According to DFT (PBEsol), the band of the bend of OH bonded to Si (one mode per cell) at the reacting site after the step O-H* + InMe3 → O-InMe2* + CH4 on alpha-cristobalite SiO₂ (101) surface carrying 4.9 × 10¹⁴ single silanols/cm² (1.6 nm² cell) (remark: not checked against measurements; the product may have lower forms) has an infrared intensity (per cell, field normal to the surface) of 43 km/mol.
At the DFT (PBEsol) level, the band of the bend of SiH bonded to two Si (mixed with the bend of H bonded to two Si; the lower in wavenumber of 2 such; one mode per cell) at the reacting site after the step H* + H* → H2(g) (with both atoms from the first of two neighbouring top atoms that aren't dimerised (SiH-H and SiH-H); each site atom also has an outer H) on H:Si(001)-2×1 (2.4 nm² cell) (remark: not checked against measurements; the product may have lower forms; rough, from few k-points) shows an infrared intensity (per cell, summed over both in-plane directions) of 240 km/mol.